Within r2SCAN, a Li_i center in Cd2Zn2Te3Se (space group C2) (remark: may include the filling of a band) is found to have a binding energy of one added Li atom of -0.12 eV and a voltage for one added Li atom of -0.12 V.
Within r2SCAN, a Li_i center in MnFe7 (space group I4/mmm) is found to have a binding energy of one added Li atom of -3.35 eV, a voltage for one added Li atom of -3.35 V, a volume that one added Li atom takes up of 15.2 Å³ and a change of the cell's net moment with one Li atom added of 0.66 μB.
Within r2SCAN, a Li_i center in ZrAl4C4 (space group P-3m1) is found to have a binding energy of one added Li atom of 0.35 eV, a voltage for one added Li atom of 0.35 V, a volume that one added Li atom takes up of 3.7 Å³ and a change of the cell's net moment with one Li atom added of 0.00 μB.
Within r2SCAN, a Li_i center in Sr4Bi6O19 (space group I23) (remark: may include the filling of a band) is found to have a binding energy of one added Li atom of 2.72 eV and a voltage for one added Li atom of 2.72 V.
A Li_i center in lead dioxide (space group Pnma) was studied in r2SCAN, where its binding energy of one added Li atom equals 3.36 eV, its voltage for one added Li atom equals 3.36 V, its volume that one added Li atom takes up equals 15.7 Å³ and its change of the cell's net moment with one Li atom added equals 0.00 μB.
A Li_i center in CaCu6O8 (space group Fm-3m) was studied in r2SCAN, where its binding energy of one added Li atom equals 2.25 eV, its voltage for one added Li atom equals 2.25 V, its volume that one added Li atom takes up equals 12.7 Å³ and its change of the cell's net moment with one Li atom added equals 1.03 μB.
Within r2SCAN, a Li_i center in Sn2GeSi (space group I-42d) (remark: may include the filling of a band) is found to have a binding energy of one added Li atom of 0.16 eV and a voltage for one added Li atom of 0.16 V.
Interstitial Li in FeB-type TiSi (space group Pnma) was studied in r2SCAN, where its binding energy of one added Li atom equals -2.70 eV, its voltage for one added Li atom equals -2.70 V, its volume that one added Li atom takes up equals 9.8 Å³ and its change of the cell's net moment with one Li atom added equals 0.00 μB.